DFT-r2SCAN predicts that AgAu2In (P4/mmm) has a density of states within about 0.4 eV of the Fermi level of 0.265 states/eV per atom and a highest zone-centre vibration of the computed cell of 147.0 cm⁻¹.
SCAN+rVV10 gives NbRh (P4/mmm) (strained +2.4% in shear between [100] and [001]) a density of states within about 0.2 eV of the Fermi level of 0.762 states/eV per atom, a mean Fermi velocity of 6.423 10⁵ m/s, an energy relative to the unstrained cell of 3.358 meV/atom and a shear stress of 2.841 GPa.
DFT-PBEsol gives CsRb2KF4 (Imm2) (on the lattice of CsRb2AgF4) a lowest optical phonon at the zone centre (negative if imaginary) of -68.12 cm⁻¹, a mean electronic relative permittivity of 2.255 and a long-wavelength refractive index (mean over directions) of 1.502.
PET-MAD-S 1.6 (machine-learned potential) predicts that In2Al3P2As3 (R3m) has a formation energy of -0.52 eV per atom.
DFT-PBEsol gives MgCu2SiS2Se2 (C2) a bulk modulus of 76 GPa.
DFT-PBEsol gives CsKSe (P4_2/mmc) an elastic Debye temperature of 119.4 K.
PBEsol+D3 gives LaAu2ZnGe (I-4m2) a formation energy of -0.61 eV per atom.
DFT-r2SCAN gives ordered Ta0.5Nb0.5Mo3 (P4/mmm) (+1% equibiaxial strain in (100)) a lowest optical phonon at the zone centre (negative if imaginary) of 125.6 cm⁻¹.
DFT-r2SCAN gives OsB2 (P63/mmc) a resistivity times mean free path, ρλ (along c) of 10.86 10⁻¹⁶ Ω m².
DFT-PBEsol predicts that Pb3Ge3Si2 (Pmm2) has a bulk modulus of 49 GPa.
DFT-PBEsol predicts that Ir2CuZn3 (Cmmm) (at the lattice parameters of Ir2AuZn3) (remark: without LO-TO splitting) has a highest zone-center phonon frequency of 234 cm⁻¹.
DD-r2SCANH predicts that CdZn2S2Se (I-4m2) (at the lattice parameters of MgZn2S2Se) has a calculated band gap of 2.91 eV.